First-principles data

## MgHfNi2Bi2 (I-42d, tetragonal)
r2SCAN results
occupation n_5d per Hf atom: 3.1
hafnium 5d band centre (filled states only, valence band top at zero): -2.95 eV
occupation n_3d per Ni atom: 9.0
nickel 3d band centre (filled states only, valence band top at zero): -2.49 eV
occupation n_6s per Bi atom: 1.7
bismuth 6s band centre (filled states only, valence band top at zero): -12.11 eV

## CeIr2Zn20 (Fd-3m, cubic)
r2SCAN results
Ce 5d PDOS at E_F (states/eV/Ce atom): 0.61
Ce 4f PDOS at E_F (states/eV/Ce atom): 2.89
Ir 5d PDOS at E_F (states/eV/Ir atom): 0.24
Zn 3d PDOS at E_F (states/eV/Zn atom): 0.005

## CsRb4CuP2 (P63/mmc)
r2SCAN+rVV10 results
principal EFG component V_zz at the Cs site: 6.12 ×10²¹ V/m²
EFG asymmetry parameter η at the Cs site: 0.00
magnitude of C_Q(Cs): 0.507 MHz
highest nuclear quadrupole resonance frequency of cesium: 0.109 MHz
principal EFG component V_zz at the Cu site: -11.0 ×10²¹ V/m²
EFG asymmetry parameter η at the Cu site: 0.00

## EuPo (Fm-3m)
r2SCAN+rVV10 results
calculated band gap in the semiconducting spin channel: 1.80 eV

## MnPt4 (C2/m)
r2SCAN results
magnetization M: 0.0 μB per atom

## BaMnBiF (P4/nmm)
r2SCAN+rVV10 results
stiffness matrix element C11: 90.8 GPa
stiffness matrix element C12: 20.2 GPa
stiffness matrix element C13: 35.1 GPa
stiffness matrix element C33: 51.6 GPa
stiffness matrix element C44: 33.5 GPa
stiffness matrix element C66: 23.3 GPa

## AuSnTe (Pca2_1, orthorhombic)
r2SCAN+rVV10 results
Au 5d PDOS at E_F (states/eV/Au atom): 0.20
Sn 5s PDOS at E_F (states/eV/Sn atom): 0.17
Sn 5p PDOS at E_F (states/eV/Sn atom): 0.32
Te 5s PDOS at E_F (states/eV/Te atom): 0.028
Te 5p PDOS at E_F (states/eV/Te atom): 0.58

## PbTa4O11 (R32, rhombohedral)
r2SCAN results
hull distance: 0.0 meV/atom
E_coh per atom: 7.03 eV per atom
crystallographic density D_x: 8.84 g/cm3
formation energy E_f calculated with spin–orbit coupling (SOC): -2.889 eV per atom